DFT results

Calculations on Im-3m Na(110) on P63/mmc MoS2(0001) with r²SCAN+rVV10 with HSE06 band edges (remark: this method failed a lab check: a barrier's change between two metals on one substrate) yield a ΦBn of 0.425 eV and a ΦBp of 1.02 eV.
Calculations on gold (111) on a gallium phosphate (0001) substrate with r²SCAN+rVV10 yield a shortest distance across the interface of 2.30 angstrom.
Calculations on V on ZnTe(110) with r²SCAN with HSE06 band edges (remark: this method failed a lab check: a barrier's change between two contacts on one III–V crystal; this method failed a lab check: a barrier's change between two nitrides or other such compounds on Si or Ge) yield a ΦBn of 0.795 eV and a ΦBp of 1.16 eV.
With a dielectric-dependent hybrid with spin–orbit coupling, we obtain for K0.5Ag0.5NbO3/NaTa0.25Nb0.75O3 on SrTiO3(001) (remark: this method failed a lab check: barrier for electrons) a conduction band offset (NaTa0.25Nb0.75O3 relative to K0.5Ag0.5NbO3) of 0.366 eV.
Calculations on the rhodium germanide/InAlP2 (001) interface with r2SCAN yield an interface energy E_int of 0.797 J/m2.
Calculations on monolayer lanthanum oxybromide stacked on monolayer bismuth oxybromide with r²SCAN+rVV10 yield an interlayer binding energy of 10.3 meV/Å^2, an interface spacing of 3.49 angstrom and an interfacial dipole of -0.0181 eV.
Calculations on CoPt (100) on a silicon carbide (110) (F-43m) substrate with r²SCAN+rVV10 yield a shortest distance across the interface of 2.12 angstrom and an interfacial dipole of -0.585 eV.
Calculations on osmium monosilicide (100) on an aluminum arsenate (01-12) substrate with r²SCAN+rVV10 yield a shortest distance across the interface of 1.66 angstrom.